Compound; Space group; System; Theory; Result
Ca2MgPt4Ge3; P-4m2; -; PBEsol; V/N 18.6 Å3/atom
Pb2Sn2SeS3; I4/mmm, #139; on the lattice of Ca2Sn2SeS3; HSE06; computed bandgap 0.00 eV